Relaxed structures from a DFT study of C on As's site next to Ga on As's site in GaAs (F-43m)

They can include metastable forms, forms that only their symmetry keeps from distorting, and reference structures, such as a clean host or a free molecule. Many lattices were held, and may come from another functional. Learned potentials proposed many of the starting structures, and made any amorphous part.

A supercell with the defect (106 As, 1 C and 109 Ga atoms, net moment 1 μB), relaxed in HSE06:
216
Lattice="0 0 -17.0037 17.0042 0 0 0 -17.0043 0" pbc="T T T"
Ga 14.147 -8.457 -16.97
Ga 5.683 -5.669 -17.001
Ga 17 -5.671 -16.992
As 7.143 -4.227 -15.669
As 9.846 -1.45 -15.702
As 1.408 -15.596 -15.593
As 7.078 -15.58 -15.606
As 12.743 -15.593 -15.597
As 4.263 -12.751 -15.596
As 15.583 -12.753 -15.591
As 9.918 -12.75 -15.592
As 1.439 -9.938 -15.59
As 7.102 -9.893 -15.589
As 12.752 -9.916 -15.588
As 4.253 -7.082 -15.59
As 15.632 -7.12 -15.561
As 9.965 -6.968 -15.624
As 1.419 -4.252 -15.587
As 15.552 -1.454 -15.595
As 4.256 -1.419 -15.598
Ga 12.928 -4.183 -15.412
Ga 5.671 -14.17 -14.177
Ga 11.334 -14.173 -14.178
Ga 17.001 -14.174 -14.174
Ga 2.846 -11.349 -14.17
Ga 8.51 -11.324 -14.176
Ga 14.174 -11.335 -14.166
Ga 0.036 -8.534 -14.16
Ga 5.665 -8.498 -14.17
Ga 11.37 -8.457 -14.193
Ga 2.84 -5.67 -14.169
Ga 8.47 -5.643 -14.189
Ga 16.993 -2.858 -14.166
Ga 5.706 -2.837 -14.219
Ga 11.214 -2.78 -14.222
Ga 2.836 -0.006 -14.176
Ga 8.484 -0.021 -14.221
Ga 14.159 -0.006 -14.181
Ga 14.206 -5.737 -14.135
As 4.252 -15.588 -12.759
As 9.913 -15.613 -12.786
As 15.58 -15.597 -12.761
As 1.419 -12.76 -12.754
As 12.749 -12.753 -12.757
As 7.093 -12.75 -12.762
As 4.257 -9.923 -12.753
As 9.928 -9.885 -12.781
As 7.086 -7.081 -12.76
As 9.909 -4.261 -12.759
As 4.274 -4.244 -12.779
As 12.745 -1.454 -12.789
As 1.41 -1.423 -12.763
As 7.089 -1.421 -12.769
As 15.597 -9.929 -12.743
As 1.433 -7.092 -12.744
As 12.779 -7.12 -12.709
As 15.618 -4.284 -12.722
Ga 8.508 -14.178 -11.351
Ga 11.327 -0.012 -11.352
Ga 2.837 -14.175 -11.337
Ga 14.167 -14.174 -11.339
Ga 0.006 -11.346 -11.33
Ga 5.678 -11.337 -11.335
Ga 11.336 -11.323 -11.347
Ga 2.847 -8.506 -11.328
Ga 8.507 -8.492 -11.341
Ga 14.18 -8.534 -11.3
Ga 0.033 -5.678 -11.303
Ga 5.669 -5.663 -11.342
Ga 11.348 -5.671 -11.341
Ga 14.174 -2.858 -11.347
Ga 2.842 -2.839 -11.349
Ga 8.497 -2.828 -11.334
Ga 5.671 -0.003 -11.344
Ga 17.001 -0.006 -11.339
As 1.414 -15.59 -9.922
As 7.087 -15.586 -9.926
As 12.748 -15.597 -9.928
As 4.253 -12.752 -9.921
As 9.919 -12.75 -9.923
As 15.586 -12.76 -9.917
As 1.421 -9.921 -9.916
As 7.094 -9.912 -9.92
As 12.75 -9.937 -9.897
As 4.262 -7.082 -9.913
As 9.921 -7.079 -9.92
As 15.596 -7.092 -9.903
As 7.084 -4.252 -9.919
As 12.753 -4.252 -9.917
As 1.441 -4.249 -9.895
As 4.251 -1.417 -9.925
As 9.92 -1.419 -9.92
As 15.577 -1.423 -9.926
Ga 8.502 -16.998 -8.502
Ga -0.001 -14.175 -8.499
Ga 5.671 -14.167 -8.504
Ga 11.329 -14.178 -8.495
Ga 2.838 -11.336 -8.498
Ga 8.508 -11.323 -8.493
Ga 14.17 -11.349 -8.49
Ga 0.008 -8.506 -8.49
Ga 5.68 -8.496 -8.494
Ga 11.335 -8.498 -8.498
Ga 2.858 -5.666 -8.478
Ga 8.51 -5.659 -8.497
Ga 14.171 -5.67 -8.496
Ga 5.667 -2.829 -8.501
Ga 11.331 -2.841 -8.497
Ga 16.991 -2.839 -8.494
Ga 2.831 -0.001 -8.505
Ga 14.164 -0.006 -8.5
As 4.248 -15.584 -7.089
As 9.92 -15.604 -7.065
As 15.582 -15.588 -7.084
As 1.415 -12.752 -7.083
As 12.745 -12.751 -7.073
As 7.087 -12.748 -7.085
As 4.254 -9.915 -7.082
As 9.913 -9.891 -7.062
As 15.588 -9.923 -7.08
As 1.423 -7.082 -7.074
As 7.095 -7.074 -7.075
As 12.75 -7.082 -7.083
As 4.278 -4.251 -7.058
As 9.916 -4.246 -7.073
As 15.561 -4.244 -7.062
As 1.411 -1.417 -7.086
As 7.081 -1.409 -7.092
As 12.742 -1.419 -7.08
Ga 5.665 -16.997 -5.671
Ga 2.832 -14.167 -5.666
Ga 8.502 -14.166 -5.665
Ga 14.163 -14.17 -5.665
Ga 0.001 -11.337 -5.659
Ga 5.674 -11.327 -5.662
Ga 11.33 -11.317 -5.657
Ga 2.842 -8.496 -5.657
Ga 14.17 -8.498 -5.671
Ga 11.339 -5.669 -5.653
Ga 16.998 -5.663 -5.667
Ga 2.835 -2.829 -5.669
Ga 8.492 -2.816 -5.663
Ga 16.996 -0.003 -5.665
Ga 8.512 -8.454 -5.624
Ga 5.707 -5.661 -5.629
Ga 14.121 -2.838 -5.63
Ga 11.323 -0.04 -5.631
As 7.083 -15.583 -4.253
As 12.735 -15.58 -4.259
As 15.581 -7.081 -4.25
As 1.418 -4.252 -4.252
As 4.245 -1.409 -4.255
As 1.41 -15.586 -4.249
As 4.252 -12.748 -4.249
As 9.916 -12.739 -4.247
As 15.578 -12.75 -4.243
As 1.416 -9.912 -4.243
As 7.092 -9.9 -4.244
As 12.751 -9.893 -4.234
As 4.262 -7.074 -4.242
As 9.9 -7 -4.186
As 7.126 -4.237 -4.21
As 12.672 -4.227 -4.193
As 9.917 -1.474 -4.2
As 15.571 -1.421 -4.247
Ga 14.151 -5.643 -2.866
Ga 14.119 -0.021 -2.852
Ga 2.834 -16.998 -2.835
Ga 5.671 -14.166 -2.834
Ga 11.325 -14.167 -2.832
Ga 16.99 -14.178 -2.828
Ga 2.843 -11.323 -2.828
Ga 8.508 -11.315 -2.829
Ga 14.164 -11.324 -2.826
Ga 5.712 -8.454 -2.824
Ga 11.329 -8.453 -2.83
Ga 16.999 -8.492 -2.829
Ga 2.839 -5.659 -2.827
Ga 0.002 -2.828 -2.839
Ga 5.674 -2.816 -2.844
Ga 8.489 -0.016 -2.847
Ga 8.668 -5.422 -2.668
Ga 11.081 -3.052 -2.649
C 9.86 -4.216 -1.477
As 12.638 -1.45 -1.49
As 4.271 -15.604 -1.416
As 9.907 -15.589 -1.43
As 15.554 -15.613 -1.423
As 1.413 -12.75 -1.417
As 7.089 -12.739 -1.42
As 12.748 -12.75 -1.418
As 4.275 -9.891 -1.423
As 9.928 -9.887 -1.408
As 15.559 -9.885 -1.409
As 1.416 -7.079 -1.416
As 7.151 -7 -1.436
As 12.716 -6.968 -1.372
As 15.581 -4.261 -1.427
As 4.263 -4.246 -1.42
As 7.136 -1.474 -1.42
As 1.416 -1.419 -1.417
Ga 10.887 -5.566 -0.449
Ga 8.688 -3.052 -0.255
Ga 14.118 -2.78 -0.123
Ga 2.841 -14.178 -0.008
Ga 8.504 -14.167 -0.012
Ga 14.162 -14.173 -0.003
Ga 5.679 -11.317 -0.006
Ga 11.332 -11.329 -0.004
Ga 16.993 -11.323 -0.001
Ga 2.839 -8.498 -0.001
Ga 8.506 -8.453 -0.008
Ga 2.839 -2.841 -0.005
Ga 5.706 -0.04 -0.013
Ga 11.327 -0.005 -0.009
Ga 16.988 -0.012 -0.009

A supercell with the defect (106 As, 1 C and 109 Ga atoms, net moment 3 μB), relaxed in HSE06:
216
Lattice="0 0 -17.0037 17.0042 0 0 0 -17.0043 0" pbc="T T T"
Ga 2.827 -14.177 -16.995
Ga 8.502 -14.17 -17.001
Ga 14.17 -14.175 -16.999
Ga 5.668 -11.337 -17
Ga 11.342 -11.331 -16.999
Ga 16.998 -11.332 -16.998
Ga 8.507 -8.498 -16.998
Ga 14.177 -8.459 -16.961
Ga 0.001 -5.676 -16.981
Ga 5.662 -5.667 -17.001
Ga 11.378 -5.661 -16.962
Ga 2.782 -2.845 -16.958
Ga 8.51 -2.833 -17.002
Ga 14.163 -2.829 -16.981
Ga 5.662 -0.005 -16.997
Ga 16.992 -0.047 -16.957
As 1.405 -15.598 -15.58
As 7.083 -15.59 -15.584
As 12.756 -15.592 -15.584
As 4.246 -12.753 -15.583
As 9.921 -12.753 -15.584
As 15.586 -12.754 -15.583
As 1.415 -9.914 -15.585
As 7.084 -9.916 -15.583
As 12.759 -9.91 -15.581
As 4.245 -7.084 -15.587
As 9.928 -7.08 -15.582
As 7.089 -4.255 -15.588
As 4.237 -1.427 -15.581
As 9.923 -1.418 -15.586
As 15.566 -7.014 -15.523
As 12.809 -4.26 -15.531
As 1.338 -4.236 -15.522
As 15.597 -1.486 -15.521
Ga 5.657 -14.18 -14.167
Ga 11.341 -14.175 -14.169
Ga 16.996 -14.179 -14.162
Ga 2.827 -11.331 -14.167
Ga 8.512 -11.326 -14.167
Ga 14.174 -11.331 -14.166
Ga 5.661 -8.497 -14.169
Ga 11.38 -8.459 -14.163
Ga 16.994 -8.481 -14.185
Ga 2.801 -5.67 -14.191
Ga 8.513 -5.663 -14.164
Ga 5.675 -2.831 -14.177
Ga 11.36 -2.829 -14.176
Ga 2.789 -0.045 -14.165
Ga 8.51 -0.001 -14.171
Ga 14.164 -0.029 -14.176
Ga 14.368 -5.442 -13.972
Ga 16.753 -3.076 -13.96
As 4.224 -15.612 -12.759
As 15.586 -15.608 -12.755
As 1.413 -12.753 -12.754
As 7.083 -12.752 -12.753
As 12.757 -12.754 -12.754
As 9.943 -9.897 -12.76
As 15.587 -9.902 -12.754
As 7.088 -7.085 -12.755
As 12.818 -7.013 -12.773
As 4.25 -4.269 -12.772
As 9.937 -4.251 -12.756
C 15.546 -4.246 -12.793
As 1.325 -1.496 -12.778
As 7.088 -1.42 -12.753
As 9.944 -15.61 -12.748
As 4.224 -9.892 -12.749
As 1.348 -7.011 -12.745
As 12.819 -1.486 -12.743
Ga 16.681 -5.483 -11.66
Ga 14.381 -3.076 -11.587
Ga 2.877 -2.778 -11.395
Ga 5.677 -16.995 -11.347
Ga 2.828 -14.174 -11.34
Ga 8.516 -14.177 -11.344
Ga 14.178 -14.18 -11.345
Ga 5.655 -11.325 -11.342
Ga 11.342 -11.331 -11.342
Ga 16.995 -11.333 -11.345
Ga 2.779 -8.461 -11.346
Ga 8.51 -8.5 -11.339
Ga 14.156 -8.48 -11.346
Ga 5.678 -5.661 -11.343
Ga 11.359 -5.675 -11.334
Ga 8.516 -2.84 -11.346
Ga 0.005 -0.025 -11.332
Ga 11.383 -0.047 -11.348
As 15.596 -7.01 -9.988
Ga 1.334 -4.294 -10.002
As 12.819 -4.236 -9.998
As 15.563 -1.496 -10.011
As 1.411 -15.591 -9.925
As 7.09 -15.585 -9.92
As 12.761 -15.598 -9.931
As 4.247 -12.753 -9.924
As 9.925 -12.754 -9.922
As 15.586 -12.754 -9.924
As 1.408 -9.913 -9.928
As 7.088 -9.921 -9.926
As 12.755 -9.914 -9.921
As 4.257 -7.09 -9.939
As 9.923 -7.084 -9.923
As 7.093 -4.251 -9.923
As 4.259 -1.408 -9.913
As 9.931 -1.423 -9.929
Ga 16.995 -8.462 -8.557
Ga 11.382 -2.845 -8.554
Ga 2.831 -16.993 -8.506
Ga 5.668 -14.168 -8.505
Ga 11.345 -14.177 -8.509
Ga 17.001 -14.174 -8.508
Ga 2.828 -11.333 -8.508
Ga 8.505 -11.34 -8.505
Ga 14.173 -11.331 -8.509
Ga 5.677 -8.51 -8.499
Ga 11.335 -8.502 -8.504
Ga 2.88 -5.723 -8.456
Ga 8.513 -5.668 -8.506
Ga 14.15 -5.67 -8.535
Ga 5.681 -2.834 -8.51
Ga 16.946 -2.778 -8.459
Ga 8.513 -0.005 -8.509
Ga 14.176 -0.045 -8.547
As 4.251 -15.586 -7.085
As 9.923 -15.588 -7.088
As 15.582 -15.612 -7.112
As 1.413 -12.753 -7.089
As 7.086 -12.754 -7.086
As 12.757 -12.753 -7.09
As 4.249 -9.92 -7.087
As 9.92 -9.92 -7.086
As 15.591 -9.892 -7.112
As 1.398 -7.09 -7.079
As 7.088 -7.082 -7.088
As 12.754 -7.083 -7.091
As 15.569 -4.269 -7.086
As 4.253 -4.234 -7.083
As 9.945 -4.245 -7.111
As 1.424 -1.407 -7.076
As 7.089 -1.417 -7.087
As 12.759 -1.427 -7.099
Ga 16.993 -16.995 -5.659
Ga 2.831 -14.168 -5.668
Ga 8.505 -14.172 -5.669
Ga 14.173 -14.18 -5.68
Ga 5.67 -11.338 -5.666
Ga 11.34 -11.337 -5.668
Ga 16.999 -11.326 -5.681
Ga 2.837 -8.511 -5.659
Ga 8.505 -8.502 -5.666
Ga 14.171 -8.497 -5.675
Ga 5.677 -5.673 -5.659
Ga 11.339 -5.667 -5.674
Ga 16.997 -5.661 -5.658
Ga 2.826 -2.834 -5.655
Ga 8.517 -2.839 -5.679
Ga 14.163 -2.831 -5.661
Ga 5.668 -0.002 -5.668
Ga 11.342 -0.005 -5.674
As 7.085 -15.588 -4.251
As 12.756 -15.59 -4.253
As 4.25 -12.754 -4.251
As 9.92 -12.753 -4.252
As 15.587 -12.753 -4.254
As 7.086 -9.918 -4.251
As 12.757 -9.916 -4.252
As 9.922 -7.082 -4.251
As 9.922 -1.42 -4.253
As 1.416 -15.585 -4.246
As 1.41 -9.922 -4.248
As 4.248 -7.082 -4.248
As 15.585 -7.085 -4.248
As 1.413 -4.251 -4.243
As 12.752 -4.255 -4.247
As 7.093 -4.247 -4.243
As 4.249 -1.417 -4.246
As 15.587 -1.419 -4.248
Ga 5.667 -14.172 -2.832
Ga 11.339 -14.17 -2.834
Ga 16.996 -14.177 -2.82
Ga 2.832 -11.34 -2.831
Ga 8.505 -11.336 -2.832
Ga 14.173 -11.327 -2.825
Ga 5.671 -8.503 -2.831
Ga 11.342 -8.498 -2.829
Ga 17.001 -8.501 -2.826
Ga 2.83 -5.668 -2.823
Ga 8.516 -5.666 -2.82
Ga 14.176 -5.663 -2.823
Ga 5.657 -2.839 -2.819
Ga 11.338 -2.833 -2.827
Ga 16.995 -2.84 -2.82
Ga 2.827 -0.005 -2.823
Ga 8.502 -0.003 -2.834
Ga 14.169 -0.001 -2.826
As 4.249 -15.588 -1.413
As 9.918 -15.587 -1.418
As 15.591 -15.61 -1.392
As 1.414 -12.754 -1.411
As 7.085 -12.753 -1.416
As 12.756 -12.753 -1.415
As 4.251 -9.92 -1.417
As 9.921 -9.917 -1.415
As 15.58 -9.897 -1.394
As 1.413 -7.084 -1.413
As 7.085 -7.082 -1.414
As 12.758 -7.08 -1.408
As 9.942 -4.258 -1.394
As 15.584 -4.251 -1.399
As 4.225 -4.245 -1.391
As 1.407 -1.423 -1.406
As 7.084 -1.42 -1.414
As 12.754 -1.418 -1.414
Ga 2.832 -8.502 -0.001
Ga 11.337 0.001 0.001
